compound	space group	theory	result
Y5AuSe4	I4/m	DFT (r2SCAN)	imaginary part of the dielectric constant due to interband transitions at 3 eV 4.5; imaginary part of the dielectric constant due to interband transitions at 5 eV 5.7
trigonal SbSe	P3̄m1, trigonal	r2SCAN+rVV10	rigidity modulus 20.7 GPa; tensile modulus 51.7 GPa; Poisson's ratio σ 0.25; volumetric mass density 5.94 g cm⁻³; incompressibility K 29.1 GPa; Ranganathan–Ostoja-Starzewski anisotropy index 2.3
hexagonal Ba₂Mg₆Al₃	P6̄2m, hexagonal	DFT (r2SCAN)	compression modulus 32 GPa
monoclinic TlCu(SeO₄)(OH)	P2₁/m, monoclinic	DFT (r2SCAN)	valence-band density-of-states effective mass 13 mₑ; effective density of states in the valence band at 300 K 1.2e+21 cm^-3; energy separation to the next valence band of the same spin 0.00 eV
orthorhombic V₇Al	Cmmm, orthorhombic	DFT (r2SCAN)	E_form -0.10 eV atom⁻¹
Rb2CaThS4	P2/m	r2SCAN+rVV10	Th quadrupolar coupling constant CQ (absolute value) 1531 MHz; highest zero-field quadrupole resonance frequency of the Th nuclei 423 MHz
triclinic C₄H₆N₂O₄	P1̄, triclinic	r2SCAN+rVV10	energy separation ΔE to the next valence band 0.02 eV
triclinic Bi₆O₅F₈	P1, triclinic	DFT (r2SCAN)	electron effective mass 0.69 mₑ